Simulation summary

β-Si3N4(0001) with 6.0 surface NH2 and 6.0 surface NH species per square nanometre, reaction N-H* + Ir(acac)3 → N-Ir(acac)2* + Hacac (first ligand exchange), 1.50 nm² cell by RPBE//r2SCAN+rVV10 (remark: r2SCAN+rVV10 missed its lab check on barriers; a structure isn't fully relaxed) -> transition-state energy relative to the separated reactants 2.51 eV
TiN(111), with a full layer of O in the places of the next N, after adsorbing 9.7 F per nm², removal of one surface atom as TiF4(g), 0.93 nm² cell by RPBE//r2SCAN+rVV10 (remark: not checked against measurements; a rebuilt layer, which a real surface needn't reach; an upper bound) -> energy cost of removal at the easiest site found, with any ligands abstracted from the surface -0.12 eV
isolated K⁰–Re⁰ atom pair, lowest electronic state found by scalar-relativistic r2SCAN -> E(HOMO) at a distance of 0.3 Å -5.83 eV, E(HOMO) at a distance of 0.35 Å -6.70 eV, E(HOMO) at a distance of 0.4 Å -6.46 eV, E(HOMO) at a distance of 0.45 Å -6.43 eV, E(HOMO) at a distance of 0.5 Å -6.54 eV, E(HOMO) at a distance of 0.6 Å -6.57 eV
adsorbed cyclopentadiene (C5H6) on Rh(211) by detailed balance with unit sticking on optB88-vdW//rev-vdW-DF2 (remark: the same calculation in rev-vdW-DF2 missed its lab check on binding energies) -> log10 k_des (s⁻¹) at 200 °C -10.4, log10 k_des (s⁻¹) at 300 °C -5.5, log10 k_des (s⁻¹) at 400 °C -2.1
(1,5-cyclooctadiene)(ethylcyclopentadienyl)iridium adsorbed on bare Cu(111), coverage 0.67 per nm², intact by vdW-DF2 (remark: the same calculation in r2SCAN+rVV10 missed its lab check) -> E_ad (negative values indicate attraction to the surface) -0.75 eV
isolated Ar⁰–Ba⁰ atom pair, lowest electronic state found, relative to the separate atoms by scalar-relativistic PBE0 (remark: not checked against measurements) -> interaction energy ΔE_int at 2 Å 6.601 eV, interaction energy ΔE_int at 2.2 Å 3.372 eV, interaction energy ΔE_int at 2.4 Å 1.717 eV, interaction energy ΔE_int at 2.6 Å 0.897 eV, interaction energy ΔE_int at 2.8 Å 0.501 eV, interaction energy ΔE_int at 3 Å 0.309 eV
gaseous GeCl4(NMe3) by PBE0-D3(BJ) -> smallest Ge-Cl interatomic distance, central atom to ligand 2.159 Å, upper end of the range of central Ge to ligand Cl distances 2.191 Å, distance from the central Ge to the ligand N atom 2.370 Å, intrinsic atomic orbital partial charge on the central germanium 0.99 e, atoms-in-molecules (AIM) charge of the central Ge atom 1.98 e
O vacancy near the amorphous HfO2/amorphous In2O3 interface, 0.3 Å into the amorphous In2O3 from interface 2, total charge 0, reaction: the O vacancy + H2 → 2 H on its cations by RPBE (remark: one path at one site in one model; an end point may not be fully relaxed; not checked against measurements) -> energy of the transition state with respect to the neutral site plus free H2 1.49 eV, formation energy of the final state from the neutral site and gas-phase H2 1.00 eV
amorphous InGaZnO4 with 6.9 OH per nm², reaction HfCl4 → HfCl3* + Cl* at a full inhibitor layer of butanethiol (bound by BuSH + OH* → C4H9S* + H2O; 5.2 per nm²), 1.16 nm² cell, gas at 10 Pa by transition-state theory on r2SCAN+rVV10 (remark: not checked against measurements; a surface atom is drawn up, over an unknown barrier; from a constrained structure, not a true saddle; in the adsorbed product the ligand only bridges to the surface; one patch of a glass that a learned potential made; the product can fall back, so it assumes a further step that takes 1 s; the slab has a lower form; the top may be a constrained point on the way into the layer; with estimated vibrations) -> log10 of the net rate per site in s⁻¹ at 150 °C, for this reaction in the absence of competing ones -11.7, log10 of the net rate per site in s⁻¹ at 250 °C, for this reaction in the absence of competing ones -12.2, log10 of the net rate per site in s⁻¹ at 350 °C, for this reaction in the absence of competing ones -12.4
Rh_6/ML-MoSe2 (ML = monolayer), lowest form found, unreacted with the surface by rev-vdW-DF2 (remark: the same calculation in r2SCAN+rVV10 missed its lab check; rests on an intact structure that is metastable against reacting with the surface) -> E_frag (4 + 2 atoms, fragments adsorbed) 2.60 eV, E_frag (3 + 3 atoms, fragments adsorbed) 3.36 eV
bare ruthenium(0001), reaction Ti(NMe2)4 → Ti(NMe2)3* + NMe2* (Ti(NMe2)4 = tetrakis(dimethylamido)titanium) at a full inhibitor layer of bis(dimethylamino)dimethylsilane (bound by SiMe2(NMe2)2 → SiC6H17N2* + ½ H2; 1.9 per nm²), less one molecule per cell,, 1.57 nm² cell, gas at 10 Pa by transition-state theory on rev-vdW-DF2//r2SCAN+rVV10 (remark: not checked against measurements; from a constrained structure, not a true saddle; the inhibitors move aside, over an unknown barrier; the top may be a constrained point on the way into the layer; with estimated vibrations) -> log k (base 10, k in s⁻¹) for the surface reaction from the adsorbed state at 250 °C -0.3
gaseous CH2ClBr, name: bromochloromethane by r2SCAN-D4//ωB97X-D3(BJ) (remark: this method's mean absolute error is over its lab check's limit) -> vertical ionization potential 10.37 eV
atomic Cl adsorbed on α-cristobalite SiO2(101) with 4.9 Si-CH3 per nm², coverage 0.61 per nm² by r2SCAN+rVV10 (remark: at best metastable, as a reacted form is lower in r2SCAN+rVV10) -> surface preparation energy (distortion to the adsorption geometry) 0.18 eV, interaction energy of adsorbate and substrate frozen in their adsorbed geometries -0.51 eV, change in nonlocal dispersion energy on adsorption -0.10 eV, change in zero-point energy upon adsorption 0.01 eV, highest-frequency harmonic mode of the adsorbate 161 1/cm
pseudomorphic Pb on Nb(100) by PBEsol (remark: the same calculation in r2SCAN+rVV10 missed its lab check on wetting) -> ΔE_f (ML 1) per atom vs. unstrained bulk metal, negative for wetting -1.05 eV, ΔE per atom for adding monolayer 2 from unstrained bulk metal 0.06 eV, Δγ for the first monolayer, bulk-metal reference -1.57 J m-2, energy cost per atom of placing the first monolayer in the second layer, with the substrate's top layer above it 2.40 eV
Ge (space group Fd-3m), ordered alloy with Mg on 1 of 16 Ge sites, neutral Ge15Mg cell of symmetry F-43m by RPBE -> mean lattice parameter ⟨a⟩ (host-cell basis) 5.874 Å
gas-phase dissociative ionization e⁻ + TaF4(OiPr) → TaF4 + OiPr⁺ (rearranged) + 2 e⁻ by r2SCAN-D4//ωB97X-D3(BJ) (remark: not checked against measurements) -> thermodynamic threshold (T = 0 K) 10.32 eV
O vacancy near the amorphous Al2O3/β-Ga2O3(-201) interface, 4.4 Å into the amorphous Al2O3 from interface 2, at a site bonded to 3 Al by HSE06 (remark: one site in one model; this method missed its lab check) -> isotropic hyperfine coupling constant A_iso of the 27Al nucleus with the most spin density, charge state +1 374.5 MHz
zinc-blende AlP, Ge_{P} defect, charge -1, no free-carrier scattering, 1e20 defects/cm³, 300 K, relaxation-time approximation by PBEsol (partly with r2SCAN force constants) + T-matrix and Boltzmann transport (remark: the same calculation in r2SCAN missed its lab check on dopants that give free carriers; the defect's scattering is probably a little low) -> frequency up to which the spectral thermal conductivity integrates to 50% of κ_lat 2.1 THz, phonon MFP at 50% thermal conductivity accumulation 200 nm
hexagonal La2O3, V_{La} defect, net spin 1 μB at charge -2 and 0 μB at charge -3 by HSE06 (remark: one charge is never the lowest (negative U); such energies were too low in their lab check) -> vertical emission energy for radiative electron capture at charge state -2 2.80 eV
Ge–Sn hydrolysis (cluster: GeH2(OH)-SnH3, model for: GeSn, reagent and solvent: water), 3 further explicit waters, in pure water, direct path with no adduct by PBE0-D3(BJ)/SMD//B3LYP-D4 (remark: this method missed its lab check) -> ΔG‡(25 °C, largest rise from reactants or any earlier minimum) 115.6 kJ mol⁻¹, log10 of the pseudo-first-order Eyring rate constant per bond in s⁻¹ at 25 °C in pure water -7.5
Ce-substituted Pca2₁ ZrO2, 9.38% of cation sites, stress-free, one quasi-random Zr29Ce3O64 cell, uniform polarization reversal with the polar and spacer layers swapping roles by r2SCAN (remark: the same calculation in r2SCAN+rVV10 missed its lab check; real films switch at far lower fields) -> forward intrinsic coercive field (maximum-slope estimate from the switching path) 7.5 MV/cm, intrinsic switching field from the maximum slope of the energy path, backward 7.1 MV/cm
Mo_5 on unpassivated Si(100) p(2×2) (buckled-dimer reconstruction), lowest form found, unreacted with the surface by rev-vdW-DF2 (remark: the same calculation in r2SCAN+rVV10 missed its lab check; an atom lies within the surface; rests on an intact structure that is metastable against reacting with the surface; a cluster reacted with the surface in this method; the flat form isn't level) -> average adatom–adatom binding energy per atom of the cluster, isolated-adatom reference (positive = attractive) 0.49 eV, E_form per atom (vs. bulk metal) 1.29 eV, E_b/n relative to isolated gas-phase atoms (positive = bound) 5.47 eV, E_frag (3 + 2 atoms, fragments adsorbed) 1.17 eV
non-crystalline Ga-Zn oxide of metal composition Ga:Zn = 1:5, O atom (neighbours Ga at 1.79 Å (which has 3 O), Zn at 1.93 Å (4 O), Zn at 2.04 Å (4 O); 2.87 Å from the defect) at an O vacancy (charge +1; the missing O was bonded to 1 Ga and 2 Zn; nearest metals Ga at 1.8 Å, Zn at 1.9 Å, Zn at 2.0 Å, Zn at 3.2 Å and Ga at 3.2 Å) by HSE06 on r2SCAN geometries (remark: not checked against measurements; a learned potential made the glass; this form is never the stable one in HSE06) -> contact hyperfine parameter for O-17 -24.3 MHz, principal ¹⁷O HFCC (smallest in magnitude) -11.3 MHz, ¹⁷O hyperfine principal value (intermediate in magnitude) -11.9 MHz, principal ¹⁷O HFCC (largest in magnitude) -49.7 MHz
fluorinated α-Al2O3(0001), with 15.3 F per nm², ligand transfer F* + Hhfac → hfac* + HF, which hands hfac to a top Al atom (originally bonded to 3 O and 3 F), 1.37 nm² cell by HSE06-D3(BJ)//r2SCAN+rVV10 (remark: not checked against measurements; the ligand ends on another atom) -> E_rxn, isolated reactants to isolated products 1.79 eV